Calculated properties

crystal & system & functional & remark & result \\
\hline
reaction [WO(OH)2(H2O)3]⁺(aq) ⇌ [WO(OH)3(H2O)2](aq) + H⁺(aq) & - & ωB97M-V/SMD//B3LYP-D4 with no outer waters and a literature proton hydration energy & this method missed its lab check; the method's mean absolute error on like measurements is 4.1 log units & acid dissociation exponent at 25 °C -2.3; standard reaction free energy ΔG° at 25 °C -12.9 kJ/mol \\
proton dissociation step [In(CH$_3$N$_5$)(OH)(H$_2$O)$_4$]^2+ <=> [In(CH$_3$N$_5$)(OH)$_2$(H$_2$O)$_3$]^+ + H^+ in water & ligand, in any protonation state: 5-aminotetrazolate & LC-ωPBE-D3(BJ)/SMD//B3LYP-D4 with no outer waters and a literature proton hydration energy & the same calculation in ωB97M-V/SMD missed its lab check; the method's mean absolute error on like measurements is 4.1 log units & acid dissociation exponent at 25 °C 5.7 \\